Within HSE06-D3(BJ) on r2SCAN+rVV10 geometries, an antiparallel bilayer of WSi2N4 in AbBcBbA CbBaBbC stacking (stacking notation starts at the bottom, capitals mark anions) (remark: not checked against measurements; sensitive to the layer spacing, which this method didn't relax) is found to have an energy relative to AbBcBbA BaAcAaB stacking of 61.64 meV per unit cell.

An O atom (bonded to 1 In, 2 Ga and 1 Zn; 3.41 Å from the defect) at an O vacancy (charge +2; the missing O was bonded to 1 In, 1 Ga and 2 Zn; nearest metals Zn at 1.9 Å, Ga at 2.1 Å, Zn at 2.5 Å, In at 3.0 Å and Ga at 3.1 Å) in amorphous InGaZnO4 (a-InGaZnO4) was studied in r2SCAN (remark: not checked against measurements; a learned potential made the glass; without the cell's charged background, about 0.2 eV higher per unit of positive charge; with the core hole its sign may differ), where its initial-state O 1s binding-energy shift (relative to its element's mean in the defect-free film) equals 0.95 eV and its initial-state O 1s binding-energy shift (relative to the same atom without the defect) equals 0.50 eV.

polar orthorhombic (Pca21) ZrO2 with Sc on 3.12% of the cation sites and Ta on 3.12% of the cation sites (0 GPa, one Zr30ScTaO64 quasirandom supercell, spatially uniform +P to −P switching, tetragonal pathway) was studied in r2SCAN+rVV10 (remark: this method missed its lab check; real films switch at far lower fields), where its intrinsic coercive field from the path's steepest slope (forward) equals 10.8 MV/cm and its intrinsic coercive field from the path's steepest slope (backward) equals 11.1 MV/cm.

the gas-phase dissociative electron attachment e⁻ + MoOClBr → MoOCl + Br⁻ was studied in CCSD(T)//ωB97X-D3(BJ) (remark: not checked against measurements; some of this molecule's thresholds have a large triples correction), where its thermochemical threshold energy at 0 K equals 0.48 eV.

Within ωB97M-V//PBE0-D3(BJ), the gas-phase reaction TaF5(NH2Me) → TaF5 + MeNH2 (remark: not checked against measurements) is found to have a bond dissociation enthalpy at 298 K of 143.1 kJ/mol, a Gibbs energy of reaction at 298 K and 1 bar of 97 kJ/mol, a Gibbs energy of reaction at 500 K and 1 bar of 66 kJ/mol and a Gibbs energy of reaction at 700 K and 1 bar of 35 kJ/mol.

A Zn atom (bonded to 4 O; 3.88 Å from the defect) at interstitial H (charge -1; as H on metal; nearest metals Zn at 1.7 Å, Zn at 1.7 Å, In at 2.8 Å, Ga at 3.0 Å and Zn at 3.4 Å) in In-Ga-Zn oxide (amorphous, 1:1:4 metal atomic ratio) was studied in HSE06 on r2SCAN geometries (remark: such values missed their lab check; a learned potential made the glass; usually not the lowest form at this charge; the sign means little, as η is near 1), where its quadrupole coupling C_Q of ⁶⁷Zn equals 20.4 MHz.

The aluminum vacancy in Al3Ni2 (P-3m1) was studied in r2SCAN (remark: this method missed its lab check on diffusion in compounds), where its effective formation energy (stoichiometric crystal at 300 °C) equals 3.02 eV.

the gas-phase reaction Cu(hfac)(cod) → Cu(cod) + hfac (cod: 1,5-cyclooctadiene, hfac: hexafluoroacetylacetonate) was studied in ωB97M-V//PBE0-D3(BJ) (remark: not checked against measurements), where its reaction enthalpy at 298 K equals 498.5 kJ/mol.

Within LAK on r2SCAN geometries, an O atom (bonded to 1 In, 1 Ga and 2 Zn; to 1 In, 1 Ga and 1 Zn without the defect; 3.01 Å from the defect) at interstitial H (charge +1; as a hydroxyl; nearest metals Zn at 2.4 Å, Zn at 2.5 Å, Zn at 2.6 Å, In at 2.8 Å and In at 3.6 Å) in In-Ga-Zn oxide (amorphous, 4:2:3 metal atomic ratio) (remark: such values missed their lab check; a learned potential made the glass; includes a lasting rearrangement of the glass) is found to have a quadrupole coupling C_Q of ¹⁷O of 2.44 MHz.

Lu5Ge3 (P63/mcm) (cell and coordinates from the r²SCAN meta-GGA) was studied in PBEsol + Boltzmann transport with a constant relaxation time (remark: the same calculation in r2SCAN missed its lab check on Hall coefficients for a constant mean free path), where its ordinary weak-field Hall coefficient at 295 K (negative if electron-like) (field along a) equals -18.2 ×10⁻¹⁰ m³/C, its ordinary weak-field Hall coefficient at 295 K (negative if electron-like) (field along c) equals -32.3 ×10⁻¹⁰ m³/C and its ordinary weak-field Hall coefficient at 295 K (negative if electron-like) (averaged over directions) equals -22.9 ×10⁻¹⁰ m³/C.

Within ωB97M-V//ωB97X-D3(BJ), the gas-phase ion-pair formation e⁻ + NiCpH → NiCp⁺ + H⁻ + e⁻ (remark: not checked against measurements) is found to have a thermochemical threshold energy at 0 K of 8.91 eV.

Within r2SCAN+rVV10, the reaction Si-H + H2O → Si-OH + H2 of one molecule with one Si-H bond in SiN:H (amorphous, H content 20 at.%, model Si44N62H26) (at one 1.48 Å bond picked as typical, with the attacked Si bonded to H at 1.48, N at 1.73, N at 1.74 and N at 1.81 Å, and the leaving H to 1 Si, with the molecule beside it, before it reacts) (remark: the glass is a bond-switching model) is found to have a Bader charge of the attacked Si of 2.97 e, a Bader charge of the leaving H of -0.68 e, a Bader charge of the molecule's O of -1.31 e and a Bader charge of the transferred H of 0.61 e.

Within PBEsol, Nb3Rh (Pm-3n) (r2SCAN structure) is found to have a product ρλ of resistivity and mean free path (constant mean free path) of 13.8 ×10⁻¹⁶ Ω m².

Within CCSD(T)//ωB97X-D3(BJ), the electron-induced dipolar dissociation of gaseous HfHF3 into H⁻ and HfF3⁺ (remark: not checked against measurements) is found to have a thermochemical threshold energy at 0 K of 10.71 eV.

Within CCSD(T)//PBE0-D3(BJ), the gas-phase reaction Sb(NEtMe)3 → Sb(NHMe)(NEtMe)2 + C2H4 (remark: not checked against measurements) is found to have a reaction enthalpy at 298 K of 76.8 kJ/mol.

Ru(10-15): RuO(acac)* -> RuO* + acac* (acac: acetylacetonate) was studied in RPBE//rev-vdW-DF2 (remark: this method puts whole depositions too far uphill), where its reaction energy (each species adsorbed separately) equals -0.54 eV.

(P, N) co-doped rutile TiO2 with 2 P replacing Ti and 2 N replacing O in 8 formula units (most stable of the configurations tested, unstressed C2 structure, axes as in ideal rutile with a ≤ b) was studied in PBEsol on r2SCAN+rVV10 geometries (remark: this method missed its lab check; the rutile cell is partly reconstructed), where its optical permittivity along a equals 5.74, its optical permittivity along b equals 5.74 and its optical permittivity along c equals 7.44.

Within r2SCAN, Mg on Hf's site at the I2 stacking fault on (0001) in hafnium metal (Hf) (P63/mmc) is found to have a distance from Mg to its nearest atom (on the site nearest the fault plane) of 3.183 Å, a distance from Mg to its nearest atom (far from the fault) of 3.135 Å and a relaxation volume (far from the fault) of -1.6 Å³.

The band of the antisymmetric deformation of SiH3 bonded to Si (2 modes per cell) at the reacting site after the step SiH4(g) → SiH3* + H* (at two bonded surface atoms (bare Si and bare Si)) on otherwise H-terminated Si(110) (supercell cross-section 1.3 nm²) was studied in r2SCAN+rVV10 (remark: not checked against measurements; this method's intensities are noisy on Si and Ge, and weak ones by twofold or more; the product may have lower forms), where its infrared intensity (per cell, field normal to the surface) equals 3.4 km/mol.

The band of the bend of OH bonded to two La (the higher in wavenumber of 2 such; one mode per cell) on hexagonal La2O3(0001) hydroxylated to 10.0 OH groups per nm² (supercell cross-section 1.2 nm²) was studied in r2SCAN+rVV10 (remark: such values missed their lab check in r2SCAN+rVV10; one of several forms of this termination), where its harmonic wavenumber equals 755 cm-1 and its harmonic wavenumber with D in place of H equals 548 cm-1.

Within r2SCAN+rVV10//rev-vdW-DF2, the reaction Al(dmap)Cl2* → Al(dmap)Cl* + Cl* on Al/Ni-terminated NiAl(110) (dmap: 1-dimethylamino-2-propoxide) (remark: the same calculation in rev-vdW-DF2 missed its lab check; the saddle has no imaginary mode on a rigid slab; the top lies below the separated reactants or products) is found to have an energy of the transition state relative to the gas-phase reactant of -1.87 eV.

Within r2SCAN (VASP), In on Ga's site at the antiphase boundary on (110) in gallium monophosphide (GaP) (F-43m) (after shear displacement parallel to the boundary plane, starting from the ideal structure, defect charge q = 0) is found to have a relaxation volume (far from the fault) of 9.5 Å³.

A C atom (in C5H13O2Si; bonded to 3 H and O; one of 2 alike) of the adsorbed product of the step O-H* + Si(nPr)(OMe)3 → O-Si(nPr)(OMe)2* + MeOH on hydroxylated monoclinic HfO2(-111) surface (2.3 terminal OH/nm², 2.3 bridging OH/nm²) (surface coverage 0.76 nm⁻²) was studied in r2SCAN on r2SCAN+rVV10 geometries (remark: the product may have lower forms), where its Bader charge of C (ground state) equals 0.43 e, its Bader charge of C (with the core hole, counting its charge) equals -0.59 e, its adsorbate's gain of Bader electrons with the core hole (which overstates the charge transfer) equals 0.15 and its range of the initial-state C 1s shifts over the like atoms (highest less lowest) equals 0.25 eV.

gaseous SeOBr2⁻ (doublet, anion of: dibromooxoselenium) was studied in ωB97X-D3(BJ), where its Se-O distance equals 1.620 Å, its Se-Br distance (center to ligand) equals 2.616 Å, its Br-Se-Br angle equals 162 degrees and its Br-Se-O angle equals 99 degrees.

Within ωB97M-V//ωB97X-D3(BJ), the product complex of the gas-phase ligand exchange Ga(CH3)3 + Zn(C2H5)2 → Ga(C2H5)(CH3)2 + Zn(C2H5)(CH3) (singlet) (remark: not checked against measurements) is found to have an enthalpy at 298 K relative to the separated reactants of -32.2 kJ/mol.

The nitrogen vacancy paired with a phosphorus substitutional on silicon in β-trisilicon tetranitride (charge 0, on the N site with 3 Si at 1.73 to 1.74 Å, atom: Si with 3 N at 1.75 to 1.80 Å, 1.6 Å from the defect) was studied in r2SCAN (remark: the vacancy's electrons may be shared out unevenly), where its Bader charge of Si (ground state) equals 2.23 e and its change in the Bader charge of Si (from the perfect crystal) equals -0.85 e.

Rh2YB2C (I4/mmm) (cell and coordinates from the r²SCAN meta-GGA) was studied in PBEsol, where its mean Fermi velocity equals 5.71 ×10⁵ m/s.

Within r2SCAN+rVV10, rearranged F-containing amorphous SiO2 after replacement of 0.7 O/nm² with 2 F each (1.45 nm^2 surface supercell) (remark: one patch of a glass that a learned potential made) is found to have a number of broken back bonds in the cell of 0.0.

the gas-phase dissociative electron attachment e⁻ + PFCl2 → PFCl + Cl⁻ was studied in PBE0-D3(BJ)//ωB97X-D3(BJ) (remark: not checked against measurements), where its thermochemical threshold energy at 0 K equals -0.08 eV.

The Ti-O pair (Ti on Al's site and interstitial O) in Al (Fm-3m) (108-site supercell, 2.04 Å apart, sharing 3 host neighbours, O beside 3 Al) was studied in PBEsol on rescaled r2SCAN geometries (remark: not checked against measurements; takes r2SCAN's k-mesh correction, which is too large for this functional; the interaction reaches far, so further shells and periodic images may matter), where its binding energy (positive if they attract) equals -0.141 eV.

MoSi2-type AlAu2 (I4/mmm) (cell and coordinates from the r²SCAN meta-GGA) was studied in HSE06 (remark: the lattice has imaginary phonons at 295 K in one or more functionals), where its product ρλ of resistivity and mean free path (constant mean free path, along a) equals 9.83 ×10⁻¹⁶ Ω m², its product ρλ of resistivity and mean free path (constant mean free path, along c) equals 14.9 ×10⁻¹⁶ Ω m² and its product ρλ of resistivity and mean free path (constant mean free path, from the conductivity's mean over directions) equals 11.1 ×10⁻¹⁶ Ω m².

the Σ41 (443)[1-10] symmetric tilt grain boundary in fcc Cu was studied in r2SCAN + Landauer transport (remark: this method missed its lab check; a lower structure may exist; may depend on the cell's size; the boundary changed form in its last relaxation), where its specific resistance equals 0.140 fΩ m², its mean electron reflection probability equals 13.5 % and its Landauer conductance per area equals 0.9662 ×10¹⁵ S/m².